First-principles data

## Ag5Ga4 in I4/mmm
r²SCAN results
electronic density of states near the Fermi level (within about 0.2 eV): 0.287 states/eV per atom

## MoCo₃Al₂ in #123
r²SCAN results
electronic density of states near the Fermi level (within about 0.4 eV): 0.495 states/eV per atom

## La2InSi2 in P4/mbm
AM05 results
electronic density of states near the Fermi level (within about 0.4 eV): 0.462 states/eV per atom

## Ni₈Sb in #139, (100)-oriented surface, 11.3-Å-thick slab
PBEsol+DMFT results
largest paramagnetic-state d-shell local moment at long times: 0.633 Bohr magnetons
largest equal-time local magnetic moment of any d shell: 1.038 Bohr magnetons
quasiparticle mass enhancement: 2.162

## NaBeP in #187, (112̄0)-oriented surface, 14.6-Å-thick slab
r²SCAN results
electron affinity χ: 3.28 eV

## RhNi4Cu4 in I4/mmm, (001) surface, 7.0 Å film
r²SCAN results
remark: doubtful: it includes the strain energy of another functional's geometry
surface energy: 2.09 J m-2

## HfIrCuAl in #216
r²SCAN-L results
electronic density of states near the Fermi level (within about 0.2 eV): 0.591 states/eV per atom
mean carrier speed at the Fermi energy: 4.225 10⁵ m/s

## RbCl₃ in #2, (100)-oriented surface, 22.0-Å-thick slab
r²SCAN results
electron affinity χ: 4.54 eV

## Y4Cu2ZnGa in R-3m, Pb substituting for Ga, 1 in 4
PBEsol results
energy of substitution: 0.28 eV

## YNbN₂O in #26
r²SCAN results
directional harmonic mean hole mass ⟨1/mh*⟩⁻¹: 0.931 mₑ

## YGe₂NbO₆ in #38, (010)-oriented surface, 12.4-Å-thick slab
HSE06 results
average nearest-neighbor distance ⟨dNN⟩: 1.894 Å
film thickness t from the outermost nuclear positions: 12.04 Å
minimum distance between any two atoms: 1.715 Å

## Zr₂TaMoC₄ in #10
PBEsol results
cell volume per atom: 11.5 Å^3/atom

## SrAu₂ZnGa in #119, neutral interstitial Sr (Srᵢ), 25-atom supercell, elemental reference states
r²SCAN+SOC results
remark: doubtful: it includes the strain energy of another functional's geometry
E_f: 1.89 eV

## CsKIn₂Pb₂ in #99
r²SCAN results
lattice parameter along the a axis: 4.985 Å
unit cell dimension c: 9.300 Å

## IrPd₃ in #139
vdW-DF-cx results
electronic density of states near the Fermi level (within about 0.2 eV): 1.679 states/eV per atom
mean carrier speed at the Fermi energy: 2.674 10⁵ m/s

## CdHgSTe in #6, neutral Cd vacancy (VCd) (next to 2 S and 2 Te), 24-atom supercell, elemental reference states
HSE06 results
remark: doubtful: it includes the strain energy of another functional's geometry
E_f: 3.47 eV